We ran r2SCAN+rVV10 on GaUI₄ (gallium uranium iodide) (space group C2/m, No. 12) and found that its electron effective mass is 0.91 m_e.

We ran r2SCAN+U+rVV10 on ZnMn₃O₇ (zinc manganese oxide) (space group R3̄, No. 148) and found that its electron effective mass is 1.70 m_e.